According to DFT (PBEsol), CdHg2Te3 (C2) (+0.75% uniaxial strain along [100]) has an average volume per atom of 30.2 Å3/atom.